DFT results

compound; space group; system; theory; average volume per atom [Å^3/atom]
CdMgTe2; Amm2; uniaxial strain ε = +1% along [010]; PBEsol; 33.8
Al2Ir; Fm-3m; uniaxial strain ε = +2% along [111]; r2SCAN; 16.8